- amorphous W55B37Si8: DFT-r2SCAN (remark: a learned potential made the glass) mass per unit volume 14.62 g/cm3, mean coordination number 11.0, average bond length 2.571 angstrom, formation energy E_f 0.0434 eV per atom
- a-Si0.5Al0.4B0.1OxNy (N/(N+O) = 0.32): r²SCAN+rVV10 (remark: a learned potential made the glass) mass per unit volume 2.772 g/cm3, Young modulus 142 GPa, mean number of nearest neighbours around a cation 4.00, average bond length 1.723 angstrom, formation energy E_f -2.34 eV per atom
- a-Ga8S36Te56: r²SCAN+rVV10 (remark: a learned potential made the glass) mass per unit volume 4.727 g/cm3, Young modulus 19.9 GPa, mean coordination number 2.29, average bond length 2.533 angstrom, formation energy E_f -0.0306 eV per atom
- amorphous B39Y30Si26P5 oxide: r²SCAN+rVV10 (remark: a learned potential made the glass) mass per unit volume 3.396 g/cm3, Young modulus 80.1 GPa, mean number of nearest neighbours around a cation 4.56, average bond length 1.885 angstrom, formation energy E_f -3.07 eV per atom
- amorphous Ta52Pb48 oxide: r²SCAN+rVV10 (remark: a learned potential made the glass) mass per unit volume 8.053 g/cm3, Young modulus 44.5 GPa, mean number of nearest neighbours around a cation 5.52, average bond length 2.223 angstrom, formation energy E_f -2.45 eV per atom
- amorphous La88Ti12 oxide: r²SCAN+rVV10 (remark: a learned potential made the glass) mass per unit volume 6.058 g/cm3, Young modulus 81.5 GPa, mean number of nearest neighbours around a cation 6.35, average bond length 2.419 angstrom, formation energy E_f -3.65 eV per atom
- a-Ga13Ge25Sb32Se30: r²SCAN+rVV10 (remark: a learned potential made the glass) mass per unit volume 5.398 g/cm3, Young modulus 39.4 GPa, mean coordination number 3.27, average bond length 2.613 angstrom, formation energy E_f -0.111 eV per atom
- a-Zr0.5N0.4Ir0.1: DFT-r2SCAN (remark: a learned potential made the glass) mass per unit volume 7.677 g/cm3, formation energy E_f -1.37 eV per atom